DFT results

Task: estimate the DFT-PBEsol result for W2C (space group Pbcn).
Answer: volume 12.3 A^3/atom

Q: What does MACE-MPA-0 (machine-learned potential) give for Ce2TaPO8 (space group Cm)?
A: The formation enthalpy is -2.95 eV/atom.

Task: estimate the DFT-PBEsol result for Li2Ag2SeTe (space group P4mm).
Answer: compression modulus 43 GPa

Q: What does LAK give for orthorhombic Al₄HfTiO₁₀ (space group Amm2) (ε_biax = +1.2% in the (001) plane)?
A: The effective mass of electrons is 4.01 m₀.

Task: estimate the LDA+U result for orthorhombic Sr₂ZrTiO₆ (space group Amm2).
Answer: hole conductivity effective mass (directional harmonic mean) 1.727 m₀

Q: What does LAK give for rhombohedral CdInAlO₄ (space group R3m) (ε_biax = +0.75% in the (0001) plane)?
A: The calculated smallest valence-to-conduction band gap at the same k-point is 1.767 eV.

Task: estimate the DFT-PBE result for rhombohedral VNbCB (space group R3m) (under uniaxial strain of +3% in the [0001] direction).
Answer: cell parameter a 3.086 Å, c lattice constant 15.65 Å, crystallographic density D_x 6.434 g/cm^3, mean nearest-neighbour distance 2.171 Å, shortest C–neighbor distance in the first coordination shell 2.138 Å and longest C–neighbour distance in the first coordination sphere 2.222 Å

Task: estimate the GW (G0W0@PBE) result for SnGe3Se4 (space group Pm).
Answer: calculated electronic band gap 0.82 eV